SiGe5N8 (Pm), -0.75% biaxial strain in the (001) plane by r²SCAN → longest distance from N to its first shell of neighbours 1.865 Å, strain normal to the (001) plane 0.573 %
alpha-LiSiNO, -3.6% uniaxial strain along [010] by GGA-PBE → longest distance from N to its first shell of neighbours 1.776 Å, mean transverse strain 0.582 %
GaB2N3 (Imm2) by GGA-PBEsol → longest distance from N to its first shell of neighbours 1.633 Å
orthorhombic ZnGeN2 (Pna21) by GGA-PBEsol → longest distance from N to its first shell of neighbours 2.036 Å
Nb7MoN8 (Pmm2), +1.6% biaxial strain in the (010) plane by GGA-PBE → longest distance from N to its first shell of neighbours 2.242 Å, strain normal to the (010) plane -0.905 %
In3GaAl2N6 (Cm), -3% uniaxial strain along [100] by GGA-PBEsol → longest distance from N to its first shell of neighbours 2.173 Å, mean transverse strain 0.839 %
HfZrTi2N4 (Cm), +3% uniaxial strain along [010] by GGA-PBEsol → longest distance from N to its first shell of neighbours 2.265 Å, mean transverse strain -0.753 %
TaNb2N3 (Amm2), -2% uniaxial strain along [100] by GGA-PBE → longest distance from N to its first shell of neighbours 2.214 Å, mean transverse strain 0.431 %
Ta5V3N8 (Fmm2) by r²SCAN → longest distance from N to its first shell of neighbours 2.209 Å
ZrTi7N8 (P2/m), +1.2% uniaxial strain along [001] by GGA-PBEsol → longest distance from N to its first shell of neighbours 2.210 Å, mean transverse strain -0.316 %
Si5GeN8 (Pm), -3% uniaxial strain along [100] by GGA-PBEsol → longest distance from N to its first shell of neighbours 1.837 Å, mean transverse strain 0.864 %
Zr4CN3 (Cmmm), -0.75% biaxial strain in the (001) plane by GGA-PBE → longest distance from N to its first shell of neighbours 2.322 Å, strain normal to the (001) plane 0.488 %
Zn2HfSnN4 (Pc), -0.75% uniaxial strain along [010] by GGA-PBE → longest distance from N to its first shell of neighbours 2.104 Å, mean transverse strain 0.229 %
AlB2N3 (Amm2), at 3 GPa by PBE+D3(BJ) → longest distance from N to its first shell of neighbours 1.648 Å, change in volume -7.638 %
Sc4In2GaAlN8 (Cm), +3% uniaxial strain along [010] by GGA-PBEsol → longest distance from N to its first shell of neighbours 2.361 Å, mean transverse strain -0.619 %
Sc5InN6 (P2/m), +1% uniaxial strain along [010] by GGA-PBE → longest distance from N to its first shell of neighbours 2.339 Å, mean transverse strain -0.197 %
Hf2Ti2CN3 (Cm), +1.6% biaxial strain in the (001) plane by r²SCAN → longest distance from N to its first shell of neighbours 2.274 Å, strain normal to the (001) plane -0.876 %
GeSi2N4 (P2_1/m), +1% biaxial strain in the (100) plane by GGA-PBE → longest distance from N to its first shell of neighbours 1.866 Å, strain normal to the (100) plane -0.730 %
ZrTa2NbN4 (Cmmm), at 3 GPa by r²SCAN → longest distance from N to its first shell of neighbours 2.228 Å, change in volume -0.921 %
ScAlN2 (C2/m), -2% uniaxial strain along [001] by GGA-PBEsol → longest distance from N to its first shell of neighbours 2.203 Å, mean transverse strain 0.414 %
Ta3Nb3CN5 (Cm), -1.6% biaxial strain in the (001) plane by GGA-PBEsol → longest distance from N to its first shell of neighbours 2.216 Å, strain normal to the (001) plane 1.098 %
orthorhombic magnesium silicon nitride by GGA-PBE → longest distance from N to its first shell of neighbours 1.771 Å
Hf2VCN2 (Immm), +2.4% biaxial strain in the (001) plane by GGA-PBE (remark: doubtful) → longest distance from N to its first shell of neighbours 2.271 Å, strain normal to the (001) plane -1.528 %
ZrTi2N3 (Immm) by r²SCAN → longest distance from N to its first shell of neighbours 2.237 Å